DFT results

Q: What does optB88-vdW//r2SCAN+rVV10 give for the reaction O-[C3H9Si]* + MoCl5 → O-MoCl4* + [C3H9Si]Cl at a full inhibitor layer of (dimethylamino)trimethylsilane (bound by SiMe3(NMe2) + H* → SiC3H9* + C2H7N; 2.8 per nm²), less one molecule per cell, on OH-terminated amorphous SiO2 (4.1 OH nm⁻²) (lateral cell area: 1.45 nm²) (remark: not checked against measurements; an unconfirmed saddle; one patch of a glass that a learned potential made; the slab has a lower form)?
A: The transition-state energy (relative to the separated reactants) is 0.98 eV and the activation barrier (from the adsorbed state) is 1.84 eV.

Q: What does optB88-vdW//r2SCAN+rVV10 give for the reaction [C6H4N3]H* + HfCl4 → [C6H4N3]HfCl3* + HCl at a full inhibitor layer of benzotriazole (bound by benzotriazole → C6H5N3*; 2.0 per nm²) on clean (110) surface of tungsten (lateral cell area: 1.48 nm²) (remark: not checked against measurements; an unconfirmed saddle)?
A: The transition-state energy (relative to the separated reactants) is 0.22 eV and the activation barrier (from the adsorbed state) is 1.60 eV.

Task: estimate the rev-vdW-DF2//r2SCAN+rVV10 result for the reaction Ru(dmbd)(CO)3 → Ru(dmbd)(CO)2* + CO* (Ru(dmbd)(CO)3 = tricarbonyl(2,3-dimethylbutadiene)ruthenium) at a full inhibitor layer of butanethiol (bound by BuSH → C4H9S* + ½ H2; 5.6 per nm²), less one molecule per cell, on bare (100) face of TiN (lateral cell area: 1.78 nm²) (remark: not checked against measurements; a spectator ligand has slipped on or left its metal; from a constrained structure, not a true saddle; other bonds change too; the inhibitors move aside, over an unknown barrier; the reference layer relaxed to a lower form).
Answer: transition-state energy (relative to the separated reactants) 2.60 eV and shift of the transition-state energy by the inhibitor (inhibited less uninhibited surface, each at its best site) 3.16 eV

Q: What does r2SCAN+rVV10 give for the reaction Si-C + HF → Si-F + H-C of one molecule with one Si-C bond in amorphous SiBCN network in which 8% of the atoms are hydrogen (simulation cell Si28B24N54C8H10) (for a single 1.82 Å bond selected for its low transition-state energy, attacked Si coordinated by 3 N and 1 C, leaving C by 1 B and 2 Si at 106° and 133° to that bond) (remark: barely checked against measurements; the glass is a bond-switching model; other bonds change too; this glass's gap and easiest reactions may be those of defects; probably about 0.2 eV too low, to judge by coupled cluster on molecules; the attacked bond doesn't fully break; counted from a lower form of the glass)?
A: The transition-state energy (relative to the free gas and the empty glass) is -0.59 eV.